Computed values

| crystal | space group | case | method | remark | result |
|---|---|---|---|---|---|
| atomic Cl adsorbed on bare cubic TaN(100), distorted | - | surface coverage 0.65 /nm² | RPBE | the thin slab distorts; the surface is metastable, as it has a lower form | shortest interfacial Cl-Ta bond, adsorbate Cl to substrate Ta 2.43 angstrom |
| alpha-quartz SiO2 | P3221 | C on O's site, charge +1, spin 1/2, about C1 symmetry | PBEsol on HSE06 geometries | this charge is never the stable one | total carbon spin population 0.67 electrons; total oxygen spin population 0.26 electrons; total silicon spin population 0.07 electrons |
| EtOH adsorbed on fluorinated monoclinic HfO2(001), with 7.6 bridging F per nm² | - | not dissociated, surface concentration 0.95E14 cm-2 | r2SCAN+rVV10 | one of several forms of this termination; the surface is metastable, as it has a lower form | surface preparation energy (distortion to the adsorption geometry) 0.31 eV; E_def(adsorbate) 0.05 eV; interaction energy of the deformed adsorbate and surface -1.96 eV; non-local van der Waals contribution to the adsorption energy -0.27 eV |
| indium gallium zinc oxide | P2/m | gallium self-interstitial, ordered cations, ground-state configuration in each charge state | r2SCAN | the same atoms are lower as another defect; not checked against measurements | defect relaxation volume in charge state +1 at E_F = E_VBM 25.4 Å^3; relaxation volume ΔV_rel of the +1 charge state, Fermi energy at the conduction band edge 28.6 Å^3; slope of defect formation energy vs. (001) biaxial tensile strain, charge state +1, Fermi level at VBM 81 meV/%; slope of defect formation energy vs. tensile strain, uniaxial stress along [100], charge +1, Fermi level at the valence band edge 20 meV/% |